| Compound | Symmetry | Functional | Result |
|---|---|---|---|
| SrAl3Si | I4mm | r²SCAN | density 3.08 g/cm³; energy above competing phases 51 meV/atom; cohesive energy 3.71 eV/atom; states at Fermi level 0.33 per eV per atom |
| O5 Sc2 Zr1 | Cmcm | r²SCAN | net moment 0.0 μB per atom |